Simulation summary

Hf6Zn5CoN2 (R-3m), far pair | PBEsol+DMFT | largest long-lived d-shell local moment in the paramagnetic state: 0.127 Bohr magnetons | instantaneous d-shell moment (maximum over sites): 1.447 Bohr magnetons
PbC$_2$N$_2$S$_2$ (No. 15), neutral antisite N on the S sublattice, 28-site supercell | GGA-PBEsol | net spin magnetization integrated over the cell: 1 Bohr magnetons | largest single-site spin moment (m$_{max}$): 0.218 Bohr magnetons
HfTa$_2$AlC$_2$ (No. 194), Ti substitutional on Hf, 12.5% Ti-doped | r2SCAN+SOC | electronic density of states near the Fermi level (within about 0.4 eV): 0.265 states/eV per atom
Sr$_2$RuCoSi$_2$ (No. 115), neutral Si-site vacancy, pure-element reservoirs, 24-atom supercell | r²SCAN | E$_f$: 3.57 eV
Pd2AgSn8 (C2/m) | r²SCAN | atomic volume: 24.4 A^3/atom
ZrV$_2$SnSe$_8$ (No. 10) | HSEsol | largest single-site spin moment (m$_{max}$): 1.779 Bohr magnetons
Ti$_3$Pd$_4$ (No. 148), neutral antisite Ti on the Pd sublattice (14-fold site), 28-atom supercell, Pd-rich conditions | r²SCAN | E$_f$: 2.38 eV
BaAgSi (No. 194) | GGA-PBEsol | electronic density of states near the Fermi level (within about 0.2 eV): 0.801 states/eV per atom | Voigt–Reuss–Hill shear modulus: 21.14 GPa | modulus of elasticity (Hill average): 55.85 GPa | C$_{11}$: 90.16 GPa | C$_{12}$: 53.38 GPa | C$_{13}$: 30.53 GPa
Rh$_4$InSn$_6$ (No. 121), (100) face, 10.3 Å slab | r²SCAN | electronic density of states near the Fermi level (within about 0.2 eV): 0.399 states/eV per atom
Y$_2$Pt$_3$AuAl$_4$ (No. 115), Cu substitutional on Pt (4-fold site), substituted fraction x = 1/12 | PET-OMat-S (machine-learned potential) | energy of substitution: 1.45 eV
Au$_3$Sn$_3$Bi (No. 148) | HSE06 (remark: doubtful: it includes the strain energy of another functional's geometry) | formation enthalpy: 0.00 eV/atom
CoGaSn (No. 46) | AM05 (remark: doubtful: it includes the strain energy of another functional's geometry) | mixing energy relative to CoSn$_2$ and CoGa$_2$ in the I4/mcm structure: 56.97 meV atom⁻¹